Simulation summary

1. CaCd23Be6Se30 in P1, #1: HSEsol calculated energy gap 1.96 eV
2. Rb4BiAsI10O30 in C2: r²SCANh calculated energy gap 4.19 eV
3. Ba4Ti3O10 in Fmm2, #42: HSE06 hybrid DFT calculated energy gap 3.84 eV
4. Mg2HgTe3 in Cc: DD-r²SCANH with spin-orbit coupling calculated energy gap 2.21 eV